DFT results

1. BaSrTi2O6 (Fm-3m): AM05 maximum zone-centre vibrational frequency of the computational cell 777.5 cm-1